Computed values

Formula  Symmetry  Theory  net magnetization [Bohr magnetons per atom]
ScPaBr6  C2/m  r²SCAN+rVV10  0.00
NpVF6  Fm-3m  r²SCAN+U  0.75
MoCoNi  Imm2  r²SCAN  0.00
Na4U3MoN8  R-3m  r²SCAN  0.00
LiInPaCl6  P-31c  r²SCAN+rVV10  0.11
Ba6In2N  Fm-3m  r²SCAN  0.31
ScMn4Pd15  P4/mmm  r²SCAN  0.00
K4SrPu3O12  Im-3m  r²SCAN  0.30
Ag3Pd3IrO8  C2/m  r²SCAN  0.00
Fe2Co5  R-3m  r²SCAN  2.16
FeZn2  I4_1/amd  r²SCAN  0.87
RbUTiTe5  Pmma  r²SCAN+rVV10  0.00